Q: What does HSE06 on r²SCAN geometries give for an In atom (bonded to 5 O; 2.69 Å from the defect) at interstitial H (charge +1; as a hydroxyl; nearest metals In at 2.6 Å, In at 2.7 Å, In at 2.8 Å, In at 2.9 Å and In at 3.1 Å) in amorphous In2O3 (a-In2O3) (remark: such values missed their lab check, which had only other elements; a learned potential made the glass; the sign means little, as η is near 1)?
A: The ¹¹⁵In quadrupolar coupling constant C_Q is 189 MHz.

Task: estimate the HSE06 on r²SCAN geometries result for an In atom (bonded to 5 O; 2.79 Å from the defect) at interstitial H (charge -1; as a hydroxyl; nearest metals In at 2.7 Å, In at 2.8 Å, Ga at 3.2 Å, In at 3.5 Å and Zn at 3.5 Å) in amorphous InGaZnO4 quenched at 270 K/ps (remark: such values missed their lab check, which had only other elements; a learned potential made the glass; it may ionize in a larger cell; metals trap two of the electrons, and in HSE06 such forms are almost never as stable as charge +1).
Answer: ¹¹⁵In quadrupolar coupling constant C_Q -179 MHz

Q: What does LAK on r²SCAN geometries give for an In atom (bonded to 5 O; 3.68 Å from the defect) at an O vacancy (charge 0; the missing O was bonded to 4 In; nearest metals In at 1.7 Å, In at 2.1 Å, In at 2.2 Å, In at 2.4 Å and Ga at 3.4 Å) in amorphous In-Ga-Zn-O (In:Ga:Zn = 3:1:2) (remark: such values missed their lab check, which had only other elements; a learned potential made the glass; includes a lasting rearrangement of the glass)?
A: The ¹¹⁵In quadrupolar coupling constant C_Q is 131 MHz.

Task: estimate the LAK on r²SCAN geometries result for an In atom (bonded to 5 O; 2.62 Å from the defect) at interstitial H (charge -1; as a hydroxyl; nearest metals In at 2.6 Å, In at 2.6 Å, In at 2.6 Å, In at 2.8 Å and In at 3.1 Å) in amorphous indium gallium oxide with an atomic In:Ga ratio of 3:1 (remark: such values missed their lab check, which had only other elements; a learned potential made the glass; it may ionize in a larger cell; metals trap two of the electrons, and in HSE06 such forms are almost never as stable as charge +1; includes a lasting rearrangement of the glass; the sign means little, as η is near 1).
Answer: ¹¹⁵In quadrupolar coupling constant C_Q -102 MHz

Task: estimate the LAK on r²SCAN geometries result for an In atom (bonded to 6 O; to 5 O without the defect; 3.51 Å from the defect) at an O vacancy holding two H (charge +2; as one H on metal and a hydroxyl; the missing O was bonded to 2 In, 1 Ga and 1 Zn; nearest metals Ga at 1.8 Å, In at 2.2 Å, Zn at 2.5 Å, In at 2.5 Å and In at 3.6 Å) in amorphous In-Ga-Zn-O (In:Ga:Zn = 2:3:1) (remark: such values missed their lab check, which had only other elements; a learned potential made the glass).
Answer: ¹¹⁵In quadrupolar coupling constant C_Q 370 MHz

Task: estimate the r2SCAN meta-GGA result for an In atom (bonded to 6 O at 2.06 to 2.47 Å) in amorphous In-Ga-Zn-O (In:Ga:Zn = 1:1:2) (sample 3, generated by quenching, no defect introduced) (remark: such values missed their lab check, which had only other elements; a learned potential made the glass; the sign means little, as η is near 1).
Answer: ¹¹⁵In quadrupolar coupling constant C_Q 214 MHz and quadrupole asymmetry parameter η 0.91

Task: estimate the LAK on r²SCAN geometries result for an In atom (bonded to 6 O; to 5 O without the defect; 3.48 Å from the defect) at interstitial H (charge -1; as H on metal; nearest metals In at 1.8 Å, In at 2.3 Å, Zn at 2.4 Å, Zn at 3.0 Å and Zn at 3.1 Å) in amorphous In-Ga-Zn-O (In:Ga:Zn = 2:1:1) (remark: such values missed their lab check, which had only other elements; a learned potential made the glass; usually not the lowest form at this charge; the sign means little, as η is near 1).
Answer: ¹¹⁵In quadrupolar coupling constant C_Q 120 MHz

Q: What does r2SCAN meta-GGA give for an In atom (bonded to 5 O; 3.49 Å from the defect) at an O vacancy holding one H (charge -1; as H on metal; the missing O was bonded to 2 In and 2 Zn; nearest metals Ga at 1.6 Å, In at 1.6 Å, Zn at 2.1 Å, Ga at 3.2 Å and Zn at 3.4 Å) in amorphous In-Ga-Zn oxide (In:Ga:Zn = 3:1:1) (remark: such values missed their lab check, which had only other elements; a learned potential made the glass; it may ionize in a larger cell; metals trap two of the electrons, and in HSE06 such forms are almost never as stable as charge +1)?
A: The ¹¹⁵In quadrupolar coupling constant C_Q is 185 MHz and the quadrupole asymmetry parameter η is 0.22.

Task: estimate the HSE06 on r²SCAN geometries result for an In atom (bonded to 6 O at 2.11 to 2.49 Å) in amorphous In-Ga-Zn oxide (In:Ga:Zn = 4:1:1) (defect-free, quenched sample 2) (remark: such values missed their lab check, which had only other elements; a learned potential made the glass; the sign means little, as η is near 1).
Answer: ¹¹⁵In quadrupolar coupling constant C_Q 166 MHz

Task: estimate the r2SCAN meta-GGA result for an In atom (bonded to 6 O at 2.13 to 2.39 Å) in amorphous In-Ga-Zn oxide (In:Ga:Zn = 5:1:3) (defect-free, quenched sample 2) (remark: such values missed their lab check, which had only other elements; a learned potential made the glass).
Answer: ¹¹⁵In quadrupolar coupling constant C_Q -139 MHz and quadrupole asymmetry parameter η 0.53

Q: What does LAK on r²SCAN geometries give for an In atom (bonded to 5 O; 3.44 Å from the defect) at an O vacancy (charge 0; the missing O was bonded to 4 Zn; nearest metals Zn at 1.7 Å, Zn at 1.9 Å, Zn at 1.9 Å, Zn at 3.0 Å and In at 3.4 Å) in amorphous In-Ga-Zn-O (In:Ga:Zn = 1:1:4) (remark: such values missed their lab check, which had only other elements; a learned potential made the glass)?
A: The ¹¹⁵In quadrupolar coupling constant C_Q is 204 MHz.

Task: estimate the HSE06 on r²SCAN geometries result for an In atom (with a share of the trapped electrons; neighbours O at 2.09, 2.10 and 2.17 Å; nearest metal In at 3.01 Å; 1.44 Å from the defect) at an O vacancy (charge 0; the missing O was bonded to 3 In; nearest metals In at 1.4 Å, In at 2.1 Å, In at 2.2 Å, In at 3.2 Å and In at 3.6 Å) in amorphous In-Ga-Zn-O (In:Ga:Zn = 10:1:1) (remark: such values missed their lab check, which had only other elements; a learned potential made the glass).
Answer: ¹¹⁵In quadrupolar coupling constant C_Q -232 MHz and quadrupole asymmetry parameter η 0.18

Task: estimate the r2SCAN meta-GGA result for an In atom (bonded to 5 O; to 4 O without the defect; 3.43 Å from the defect) at interstitial H (charge +1; as a hydroxyl; nearest metals Zn at 2.4 Å, Zn at 2.4 Å, In at 2.7 Å, In at 3.4 Å and Ga at 3.5 Å) in amorphous In-Ga-Zn oxide (In:Ga:Zn = 2:2:1) (remark: such values missed their lab check, which had only other elements; a learned potential made the glass; the sign means little, as η is near 1).
Answer: ¹¹⁵In quadrupolar coupling constant C_Q -341 MHz and quadrupole asymmetry parameter η 0.96

Task: estimate the r2SCAN meta-GGA result for an In atom (bonded to 4 O and 1 H; to 5 O without the defect; 2.08 Å from the defect) at an O vacancy holding one H (charge +1; as H on metal; the missing O was bonded to 3 In; nearest metals In at 2.1 Å, In at 2.2 Å, In at 2.4 Å, In at 3.1 Å and In at 3.2 Å) in amorphous In-Ga-Zn oxide (In:Ga:Zn = 4:2:3) (remark: such values missed their lab check, which had only other elements; a learned potential made the glass).
Answer: ¹¹⁵In quadrupolar coupling constant C_Q 223 MHz and quadrupole asymmetry parameter η 0.44

Task: estimate the LAK on r²SCAN geometries result for an In atom (bonded to 6 O; 3.18 Å from the defect) at interstitial H (charge -1; as a hydroxyl; nearest metals Ga at 2.5 Å, In at 2.6 Å, In at 2.8 Å, In at 2.9 Å and In at 3.0 Å) in amorphous In-Ga oxide (In:Ga = 1:1) (remark: such values missed their lab check, which had only other elements; a learned potential made the glass; metals trap two of the electrons, and in HSE06 such forms are almost never as stable as charge +1; includes a lasting rearrangement of the glass; the sign means little, as η is near 1).
Answer: ¹¹⁵In quadrupolar coupling constant C_Q 205 MHz

Task: estimate the r2SCAN meta-GGA result for an In atom (bonded to 5 O and 1 H; to 6 O without the defect; 2.00 Å from the defect) at interstitial H (charge -1; as H on metal; nearest metals In at 1.9 Å, In at 2.0 Å, In at 2.2 Å, Zn at 2.9 Å and In at 3.5 Å) in amorphous In-Ga-Zn-O (In:Ga:Zn = 5:1:6) (remark: such values missed their lab check, which had only other elements; a learned potential made the glass; usually not the lowest form at this charge; includes a lasting rearrangement of the glass; the sign means little, as η is near 1).
Answer: ¹¹⁵In quadrupolar coupling constant C_Q 206 MHz and quadrupole asymmetry parameter η 0.95

Task: estimate the HSE06 on r²SCAN geometries result for an In atom (bonded to 6 O; 3.34 Å from the defect) at interstitial H (charge +1; as a hydroxyl; nearest metals In at 2.5 Å, In at 2.7 Å, Ga at 3.0 Å, In at 3.2 Å and In at 3.3 Å) in amorphous In-Ga-Zn-O (In:Ga:Zn = 1:4:1) (remark: such values missed their lab check, which had only other elements; a learned potential made the glass; the sign means little, as η is near 1).
Answer: ¹¹⁵In quadrupolar coupling constant C_Q -146 MHz

Q: What does HSE06 on r²SCAN geometries give for an In atom (bonded to 5 O at 2.05 to 2.39 Å) in amorphous indium gallium oxide with an atomic In:Ga ratio of 2:1 (sample 2, generated by quenching, no defect introduced) (remark: such values missed their lab check, which had only other elements; a learned potential made the glass; the sign means little, as η is near 1)?
A: The ¹¹⁵In quadrupolar coupling constant C_Q is -286 MHz.

Q: What does HSE06 on r²SCAN geometries give for an In atom (bonded to 5 O; to 6 O without the defect; 3.70 Å from the defect) at interstitial H (charge -1; as H on metal; nearest metals Ga at 1.6 Å, Ga at 2.0 Å, Zn at 2.6 Å, Zn at 3.1 Å and In at 3.3 Å) in amorphous In-Ga-Zn-O (In:Ga:Zn = 2:1:3) (remark: such values missed their lab check, which had only other elements; a learned potential made the glass; usually not the lowest form at this charge)?
A: The ¹¹⁵In quadrupolar coupling constant C_Q is 276 MHz.

Task: estimate the r2SCAN meta-GGA result for an In atom (bonded to 6 O; 3.86 Å from the defect) at interstitial H (charge -1; as a hydroxyl; nearest metals Zn at 2.3 Å, Zn at 2.3 Å, Zn at 2.4 Å, Zn at 2.5 Å and Zn at 2.7 Å) in amorphous In-Zn oxide (In:Zn = 1:3) (remark: such values missed their lab check, which had only other elements; a learned potential made the glass; it may ionize in a larger cell; metals trap two of the electrons, and in HSE06 such forms are almost never as stable as charge +1; includes a lasting rearrangement of the glass).
Answer: ¹¹⁵In quadrupolar coupling constant C_Q 62 MHz and quadrupole asymmetry parameter η 0.61